Task: estimate the HSE06 result for VO(AsO4) (space group P21/c).
Answer: calculated Eg (direct) 4.00 eV and calculated band gap with SOC 3.99 eV

Q: What does BEEF-vdW give for Ru1 Sc2 Si2 (space group C2/m) (compare: mixture)?
A: The BEEF-vdW formation energy is -0.855 eV per atom, the formation energy uncertainty from the BEEF-vdW ensemble is 0.103 eV per atom, the uncertainty in the energy above the competing-phase mixture is 28 meV atom⁻¹ and the ensemble probability of stability against decomposition into its competing phases is 27 %.

Q: What does r2SCAN give for Au4 Ba1 Zn6 (space group P6̄m2)?
A: The volume is 18.8 Å³/atom.

Q: What does HSE06 give for Ag1 Ga1 Hg2 S4 (space group I4̄2m)?
A: The calculated Eg (direct) is 1.19 eV and the calculated band gap with SOC is 1.18 eV.

Task: estimate the HSE06 result for Ba3 O7 V2 (space group I4/mmm).
Answer: calculated band gap 1.16 eV

Q: What does r2SCAN+rVV10 give for a (001)-oriented Br48 Sb15 Tm1 surface (space group Cm)?
A: The surface energy σ is 0.14 J m-2.

Task: estimate the r2SCAN result for Bi4 Mg8 O18 Zn1 (space group P3) (spin polarisation off).
Answer: formation energy per atom -2.01 eV per atom

Task: estimate the HSE06 result for Bi2 K2 Pb1 (space group C2/m) (remark: without spin-orbit coupling).
Answer: calculated band gap 0.26 eV

Task: estimate the r2SCAN result for F at an interstitial site (Fᵢ) in Co1 Ni2 (space group Immm).
Answer: binding energy of an extra fluorine atom to the host lattice -0.99 eV, relaxation volume Ω_rel of an interstitial fluorine atom 15.0 Å3 and ΔM_tot of the cell on adding one F atom 0.74 μB

Q: What does r2SCAN+rVV10 give for K3 O6 Te2 Tl1 (space group P3)?
A: The magnetic moment is 0.00 μB/atom.

Task: estimate the band alignment (HSE06, as a correction to r2SCAN+rVV10) result for a (121)-oriented perovskite holmium orthochromite surface (remark: about 0.3 eV more on a face of like energy; 4f levels left out).
Answer: CBO vs Si (HSE06, most stable facet) 2.01 eV

Task: estimate the r2SCAN+rVV10 result for Al1 Ge1 Te3 (space group P3̄1m).
Answer: energy barrier for interlayer sliding 1.72 meV Å⁻² and barrier height for layer gliding (at the higher-barrier gap where there are two) 1.72 meV Å⁻²

Task: estimate the G₀W₀@r2SCAN result for O8 Si1 Zr3 (space group I4̄2m) (start: r²SCAN).
Answer: minimum direct G0W0 band gap (r2SCAN starting point) 6.41 eV and offset of the smallest direct gap above the band gap in G0W0 starting from r2SCAN 0.22 eV

Task: estimate the r2SCAN result for a neutral vacancy on the K sublattice (V_K) in K₂Cd(SeO₄)₂·2H₂O (space group P1̄) (potassium-rich environment).
Answer: E_f 6.18 eV

Task: estimate the HSE06 result for Ag2 Hg1 S3 Se1 Sn1 (space group Cm).
Answer: volume 25.7 Å³/atom

Q: What does a hydrogen-like model (on r2SCAN+rVV10's band mass) give for Cu at an interstitial site (Cuᵢ) in Bi1 In1 Te3 (space group P2₁/m) (remark: a hydrogen-like estimate)?
A: The depth of the defect donor level from the conduction band edge (HSE06 hybrid functional) is 0.01 eV.

Q: What does r2SCAN give for a (112)-oriented Al1 Pt4 Si3 Y2 surface (space group P4̄m2) (remark: on (112), S next to Y, H to Pt and Y)?
A: The DFT-r2SCAN reaction barrier for H₂S dissociation from the adsorbed molecular precursor is 0.09 eV and the transition-state (TS) energy for H₂S splitting at the r2SCAN level is -0.64 eV.

Task: estimate the G0W0 with spin-orbit coupling result for dilead trioxide (space group P2₁/c).
Answer: calculated band gap 2.19 eV

Task: estimate the r2SCAN result for Ag8 F48 Tc1 V7 (space group P1̄).
Answer: shear modulus G 8 GPa and elastic modulus 20 GPa

Q: What does r2SCAN give for As1 Ba2 Mg1 P1 (space group C2/m)?
A: The formation energy per atom is -1.24 eV per atom.

Q: What does r2SCAN give for a (0001)-oriented Ba8 O48 Pt7 Te8 Zr1 surface (space group P312)?
A: The surface energy σ is 0.87 J m-2.

Task: estimate the the study of a defect (r2SCAN, against HSE06's band edges, with one trapped carrier's self-interaction removed) result for Be at an interstitial site (Beᵢ) in barium pentatitanate (space group P2₁/c).
Answer: mid-gap defect formation energy in the most favourable chemical-potential limit -2.57 eV and ΔEf of the interstitial (EF at mid-gap, μ of the pure element) -4.76 eV

Task: estimate the r2SCAN+U result for a (101̄1)-oriented Bi3 Fe3 O12 Sr1 Ti1 surface (space group R3).
Answer: surface energy σ 1.05 J m-2

Q: What does r2SCAN+rVV10 give for Al1 Ga7 N8 (space group P3m1)?
A: The volume is 11.2 Å³/atom.